Calculated properties

delta′-SrSiO3 (P21/c)
functional: DFT (r2SCAN)
average volume of strontium atoms by Bader partitioning: 16.8 Å3
average volume of silicon atoms by Bader partitioning: 2.8 Å3
average volume of oxygen atoms by Bader partitioning: 16.2 Å3

Th3AuC (Cmcm)
functional: DFT (r2SCAN)
average volume of thorium atoms by Bader partitioning: 25.7 Å3
average volume of gold atoms by Bader partitioning: 30.6 Å3
average volume of carbon atoms by Bader partitioning: 15.8 Å3

Ba5N6Ti2 (P-1)
functional: DFT (r2SCAN)
average volume of barium atoms by Bader partitioning: 26.1 Å3
average volume of titanium atoms by Bader partitioning: 8.8 Å3
average volume of nitrogen atoms by Bader partitioning: 18.8 Å3

Al2Au3Mg3 (P63/mcm)
functional: DFT (r2SCAN)
average volume of magnesium atoms by Bader partitioning: 7.0 Å3
average volume of gold atoms by Bader partitioning: 34.3 Å3
average volume of aluminum atoms by Bader partitioning: 9.3 Å3

NSbZr6 (R-3)
functional: DFT (r2SCAN)
average volume of zirconium atoms by Bader partitioning: 20.0 Å3
average volume of antimony atoms by Bader partitioning: 31.3 Å3
average volume of nitrogen atoms by Bader partitioning: 12.4 Å3

C4Fe9Mn3 (P1)
functional: DFT (r2SCAN)
average volume of manganese atoms by Bader partitioning: 9.8 Å3
average volume of iron atoms by Bader partitioning: 10.3 Å3
average volume of carbon atoms by Bader partitioning: 9.2 Å3

C3H5N3O2 (Pna21)
functional: r²SCAN+rVV10
average volume of carbon atoms by Bader partitioning: 5.8 Å3
average volume of hydrogen atoms by Bader partitioning: 4.4 Å3
average volume of oxygen atoms by Bader partitioning: 18.4 Å3
average volume of nitrogen atoms by Bader partitioning: 12.3 Å3

Ba3MnS5 (I4/mcm)
functional: r²SCAN+rVV10
average volume of barium atoms by Bader partitioning: 26.0 Å3
average volume of manganese atoms by Bader partitioning: 11.0 Å3
average volume of sulfur atoms by Bader partitioning: 30.3 Å3

Ag2Au3Pd (Fddd)
functional: DFT (r2SCAN)
average volume of palladium atoms by Bader partitioning: 16.4 Å3
average volume of silver atoms by Bader partitioning: 15.4 Å3
average volume of gold atoms by Bader partitioning: 18.1 Å3

eta-NNi2Ti4
functional: DFT (r2SCAN)
average volume of titanium atoms by Bader partitioning: 10.3 Å3
average volume of nickel atoms by Bader partitioning: 18.3 Å3
average volume of nitrogen atoms by Bader partitioning: 11.2 Å3

GeIr2Y6 (Immm)
functional: DFT (r2SCAN)
average volume of yttrium atoms by Bader partitioning: 20.7 Å3
average volume of iridium atoms by Bader partitioning: 33.1 Å3
average volume of germanium atoms by Bader partitioning: 39.8 Å3

C26H20N2 (C2)
functional: r²SCAN+rVV10
average volume of carbon atoms by Bader partitioning: 10.6 Å3
average volume of hydrogen atoms by Bader partitioning: 6.6 Å3
average volume of nitrogen atoms by Bader partitioning: 15.0 Å3

Cu5Rh4 (I4/mmm)
functional: DFT (r2SCAN)
average volume of rhodium atoms by Bader partitioning: 14.7 Å3
average volume of copper atoms by Bader partitioning: 11.0 Å3

Hf2P4Pd4Ti (Pm)
functional: DFT (r2SCAN)
average volume of hafnium atoms by Bader partitioning: 12.8 Å3
average volume of titanium atoms by Bader partitioning: 10.1 Å3
average volume of palladium atoms by Bader partitioning: 17.0 Å3
average volume of phosphorus atoms by Bader partitioning: 18.3 Å3

Ag2Au4Pd5 (P-1)
functional: DFT (r2SCAN)
average volume of palladium atoms by Bader partitioning: 15.6 Å3
average volume of silver atoms by Bader partitioning: 15.0 Å3
average volume of gold atoms by Bader partitioning: 17.7 Å3

Br5ITl6 (C2/m)
functional: r²SCAN+rVV10
average volume of thallium atoms by Bader partitioning: 33.0 Å3
average volume of iodine atoms by Bader partitioning: 48.9 Å3
average volume of bromine atoms by Bader partitioning: 39.0 Å3

Cl6InKPb (P-31c)
functional: r²SCAN+rVV10
average volume of potassium atoms by Bader partitioning: 21.7 Å3
average volume of lead atoms by Bader partitioning: 24.8 Å3
average volume of indium atoms by Bader partitioning: 13.6 Å3
average volume of chlorine atoms by Bader partitioning: 34.7 Å3

orthorhombic perovskite CaCoO3 (Pnma)
functional: r²SCAN+U
average volume of calcium atoms by Bader partitioning: 11.0 Å3
average volume of cobalt atoms by Bader partitioning: 7.1 Å3
average volume of oxygen atoms by Bader partitioning: 11.9 Å3

Co7Cu2Zr3 (R-3m)
functional: DFT (r2SCAN)
average volume of zirconium atoms by Bader partitioning: 13.8 Å3
average volume of cobalt atoms by Bader partitioning: 13.6 Å3
average volume of copper atoms by Bader partitioning: 12.9 Å3

C2Ga2TaV3 (P3m1)
functional: DFT (r2SCAN)
average volume of tantalum atoms by Bader partitioning: 13.4 Å3
average volume of vanadium atoms by Bader partitioning: 9.5 Å3
average volume of gallium atoms by Bader partitioning: 18.1 Å3
average volume of carbon atoms by Bader partitioning: 10.7 Å3

Sr2AuSi (Amm2)
functional: DFT (r2SCAN)
average volume of strontium atoms by Bader partitioning: 22.1 Å3
average volume of gold atoms by Bader partitioning: 38.7 Å3
average volume of silicon atoms by Bader partitioning: 34.0 Å3

CuP2Se6 (C2/c)
functional: r²SCAN+rVV10
average volume of copper atoms by Bader partitioning: 14.6 Å3
average volume of phosphorus atoms by Bader partitioning: 15.2 Å3
average volume of selenium atoms by Bader partitioning: 28.5 Å3

CmBr2F (R3m)
functional: r²SCAN+rVV10
mean Bader volume per curium atom: 18.0 Å3
average volume of bromine atoms by Bader partitioning: 35.6 Å3
average volume of fluorine atoms by Bader partitioning: 11.2 Å3

Br5FRb2Re (I4mm)
functional: r²SCAN+rVV10
average volume of rubidium atoms by Bader partitioning: 28.8 Å3
average volume of rhenium atoms by Bader partitioning: 14.2 Å3
average volume of bromine atoms by Bader partitioning: 35.9 Å3
average volume of fluorine atoms by Bader partitioning: 19.9 Å3